| formula | space group | method | remark | energy of mixing from Sn5Si3 and Pb5Si3 in the Amm2 structure [meV/atom] |
|---|---|---|---|---|
| Sn<sub>2</sub>Pb<sub>3</sub>Si<sub>3</sub> | Amm2 | N12 | doubtful: the cell and its end members may not have kept one structure | 66.11 |